Calculated properties

Formula & Space group & System & Functional & Result \\
\hline
La$_{3}$Cu$_{3}$Bi$_{4}$ & I-43d, no. 220 & temperature: 900, bands: hse06, carriers: holes, doping: 19 & r2SCAN's bands fitted to HSE06's (with spin-orbit coupling) & E$_{g}$ used (HSE06+SOC) 0.26 eV \\
Ruddlesden-Popper Ba2ZrO4 & I4/mmm & - & r²SCAN & net magnetization 0.0 μ_B/atom \\